Calculated properties

Task: estimate the r²SCAN + T-matrix and Boltzmann transport result for Pt_Sn in cassiterite (SnO₂) (neutral, 1e20 defects/cm³) (remark: this method missed its lab check).
Answer: mean phonon-defect scattering rate from the force-constant change alone (1.5 THz) 0.26 ns⁻¹, mean phonon-defect scattering rate from the force-constant change alone (2 THz) 0.86 ns⁻¹, mean phonon-defect scattering rate from the force-constant change alone (3 THz) 9.5 ns⁻¹, mean phonon-defect scattering rate from the force-constant change alone (4 THz) 31 ns⁻¹, mean phonon-defect scattering rate from the force-constant change alone (6 THz) 33 ns⁻¹ and mean phonon-defect scattering rate from the force-constant change alone (8 THz) 59 ns⁻¹

Task: estimate the r²SCAN + T-matrix and Boltzmann transport result for Asᵢ in cubic diamond (C) (charge +1, 2 unpaired electrons, no free-carrier scattering, 1e20 defects/cm³) (remark: this method missed its lab check on dopants that give free carriers; leaves out scattering by the defect's spin or reorientation).
Answer: mean phonon-defect scattering rate from the force-constant change alone (4 THz) 2.3 ns⁻¹, mean phonon-defect scattering rate from the force-constant change alone (6 THz) 18 ns⁻¹, mean phonon-defect scattering rate from the force-constant change alone (8 THz) 110 ns⁻¹, mean phonon-defect scattering rate from the force-constant change alone (12 THz) 150 ns⁻¹, mean phonon-defect scattering rate from the force-constant change alone (16 THz) 190 ns⁻¹ and mean phonon-defect scattering rate from the force-constant change alone (24 THz) 140 ns⁻¹